Computed values

ordered Cs0.5Rb1.5FeO2 (Amm2, #38)
functional: r2SCAN+rVV10
net magnetic moment μ: 0.8 Bohr magnetons per atom